ordered Hf₀.₂Ti₀.₈Mn (space group P4/mmm) by DFT (r2SCAN) → permittivity at 633 nm (ε1) 1.3, permittivity at 633 nm (ε2) 12
Ba₂Rh₂Zn (space group Immm) by DFT (r2SCAN) → field gradient Vzz (Ba) -7.89 ×10²¹ V/m², field gradient's asymmetry (Ba) 0.40, quadrupole coupling size (Ba) 45.0 MHz, highest NQR line (Ba) 23.1 MHz, field gradient Vzz (Rh) -7.67 ×10²¹ V/m², field gradient's asymmetry (Rh) 0.76